First-principles data

Task: estimate the r2SCAN+U shifted to the HSE06 gap result for MgV2O4 (No. 1).
Answer: refractive index n (λ → ∞) 2.07, high-frequency dielectric constant ε∞ 4.28, real refractive index (589 nm) 2.17, long-wavelength Δn 0.065, Δn(589 nm) 0.102 and energy at which direct absorption first reaches 1 per micrometre 2.73 eV

Task: estimate the r2SCAN+rVV10 shifted to the HSE06 gap result for RbK3S2 (No. 115).
Answer: refractive index n (λ → ∞) 1.76, high-frequency dielectric constant ε∞ 3.10, real refractive index (589 nm) 1.83, long-wavelength Δn 0.001, Δn(589 nm) 0.001 and Abbe's number 14

Task: estimate the r2SCAN shifted to the HSE06 gap result for Ba3NdRu2O9 (P63/m).
Answer: refractive index n (λ → ∞) 2.39, high-frequency dielectric constant ε∞ 5.71, real refractive index (589 nm) 2.40, long-wavelength Δn 0.294, Δn(589 nm) 0.619 and energy at which direct absorption first reaches 1 per micrometre 1.72 eV

Task: estimate the r2SCAN+rVV10 shifted to the HSE06 gap result for Cs2Ca2BiAs (No. 99).
Answer: refractive index n (λ → ∞) 2.53, high-frequency dielectric constant ε∞ 6.38, real refractive index (589 nm) 3.08, long-wavelength Δn 0.021, Δn(589 nm) 0.026 and energy at which direct absorption first reaches 1 per micrometre 1.99 eV

Q: What does r2SCAN shifted to the HSE06 gap give for K2CaH4 (No. 139)?
A: The refractive index n (λ → ∞) is 1.62, the high-frequency dielectric constant ε∞ is 2.62, the real refractive index (589 nm) is 1.66, the long-wavelength Δn is 0.012, the Δn(589 nm) is 0.016 and the Abbe's number is 20.

Task: estimate the r2SCAN shifted to the HSE06 gap result for Bi3AlO6 (Cmc21).
Answer: refractive index n (λ → ∞) 2.31, high-frequency dielectric constant ε∞ 5.33, real refractive index (589 nm) 2.41, long-wavelength Δn 0.027, Δn(589 nm) 0.031 and Abbe's number 18

Q: What does r2SCAN+rVV10 shifted to the HSE06 gap give for CdZrBr6 (No. 163)?
A: The refractive index n (λ → ∞) is 2.07, the high-frequency dielectric constant ε∞ is 4.27, the real refractive index (589 nm) is 2.16, the long-wavelength Δn is 0.032, the Δn(589 nm) is 0.042 and the Abbe's number is 14.

Q: What does r2SCAN+U shifted to the HSE06 gap give for Ag2PbMnF8 (P2/m)?
A: The refractive index n (λ → ∞) is 1.89, the high-frequency dielectric constant ε∞ is 3.58, the real refractive index (589 nm) is 2.08, the long-wavelength Δn is 0.077, the Δn(589 nm) is 0.135 and the energy at which direct absorption first reaches 1 per micrometre is 2.33 eV.

Q: What does r2SCAN+rVV10 shifted to the HSE06 gap give for Hf(SeO4)2 (P-3m1)?
A: The refractive index n (λ → ∞) is 1.76, the high-frequency dielectric constant ε∞ is 3.10, the real refractive index (589 nm) is 1.78, the long-wavelength Δn is 0.035, the Δn(589 nm) is 0.035 and the Abbe's number is 47.

Q: What does r2SCAN+rVV10 shifted to the HSE06 gap give for C10H9BrO5 (No. 2)?
A: The refractive index n (λ → ∞) is 1.79, the high-frequency dielectric constant ε∞ is 3.19, the real refractive index (589 nm) is 1.84, the long-wavelength Δn is 0.400, the Δn(589 nm) is 0.466 and the Abbe's number is 18.

Task: estimate the r2SCAN shifted to the HSE06 gap result for Na3Zn2SbO6 (No. 12).
Answer: refractive index n (λ → ∞) 1.80, high-frequency dielectric constant ε∞ 3.24, real refractive index (589 nm) 1.83, long-wavelength Δn 0.068, Δn(589 nm) 0.073 and Abbe's number 41

Q: What does r2SCAN shifted to the HSE06 gap give for Rb2KWO3F3 (No. 42)?
A: The refractive index n (λ → ∞) is 1.64, the high-frequency dielectric constant ε∞ is 2.71, the real refractive index (589 nm) is 1.67, the long-wavelength Δn is 0.223, the Δn(589 nm) is 0.246 and the Abbe's number is 41.

Q: What does r2SCAN shifted to the HSE06 gap give for LaNdS2F2 (No. 99)?
A: The refractive index n (λ → ∞) is 2.29, the high-frequency dielectric constant ε∞ is 5.26, the real refractive index (589 nm) is 2.40, the long-wavelength Δn is 0.151, the Δn(589 nm) is 0.196 and the energy at which direct absorption first reaches 1 per micrometre is 2.90 eV.

Q: What does r2SCAN+rVV10 shifted to the HSE06 gap give for Na2Sb5O3(SCN)2F9 (No. 2)?
A: The refractive index n (λ → ∞) is 1.93, the high-frequency dielectric constant ε∞ is 3.72, the real refractive index (589 nm) is 2.00, the long-wavelength Δn is 0.231, the Δn(589 nm) is 0.264 and the Abbe's number is 19.

Task: estimate the r2SCAN+U+rVV10 shifted to the HSE06 gap result for KCrSn2Br8 (No. 2).
Answer: refractive index n (λ → ∞) 2.13, high-frequency dielectric constant ε∞ 4.52, real refractive index (589 nm) 2.26, long-wavelength Δn 0.093, Δn(589 nm) 0.121 and energy at which direct absorption first reaches 1 per micrometre 2.59 eV

Task: estimate the r2SCAN+rVV10 shifted to the HSE06 gap result for NaTlCeCl6 (P-31c).
Answer: refractive index n (λ → ∞) 1.88, high-frequency dielectric constant ε∞ 3.52, real refractive index (589 nm) 2.06, long-wavelength Δn 0.001, Δn(589 nm) 0.043 and energy at which direct absorption first reaches 1 per micrometre 2.26 eV